| formula | space group | case | theory | remark | result |
|---|---|---|---|---|---|
| Ca3N2 | P-3m1 | - | DFT-r2SCAN | - | volume per atom 17 Å³/atom |
| monoclinic Pd5Ge | #12 | lattice fixed to that of Cu5Ge | DFT-PBEsol | - | lowest zone-centre optic mode frequency (negative when imaginary) 130.7 cm-1 |
| orthorhombic Na2TlCl3 | #71 | - | DFT-HSE06 | - | K0 21 GPa |
| orthorhombic K4Ga3BC4 | #44 | - | DFT-HSE06 | - | average electron effective mass 0.29 m0 |
| orthorhombic PdNiAuIn | #47 | -3% (001) biaxial strain | HSE03 | - | volume per atom 15 Å³/atom |
| hexagonal ScZrSnN | #186 | - | MACE-MPA-0 (machine-learned potential) | - | lowest zone-centre optic mode frequency (negative when imaginary) 61.83 cm-1 |
| orthorhombic Au3Zn2Al | #65 | under 5 GPa | DFT-HSE06 | - | DOS within ~0.2 eV of EF 0.165 states/eV per atom |
| tetragonal Cu3AlS4 | #121 | uniaxially strained by +2.25% along [001], zero transverse strain | DFT-PBEsol | - | lowest zone-centre optic mode frequency (negative when imaginary) 95.83 cm-1 |
| trigonal CsNa5Bi2 | #156 | - | optB88-vdW | doubtful: it includes the strain energy of another functional's geometry | enthalpy of formation -0.5 eV/atom |
| ScAlGe | P21/m | - | DFT-r2SCAN | - | DOS within ~0.4 eV of EF 0.315 states/eV per atom |
| tetragonal CuAu2Zn3 | #123 | - | r²SCAN+rVV10 | - | volume per atom 14 Å³/atom |
| hexagonal Ge5C | #187 | lattice fixed to that of Si5C | PET-OMAD-S (machine-learned potential) | without LO-TO splitting | ω_max(Γ) 689 cm-1 |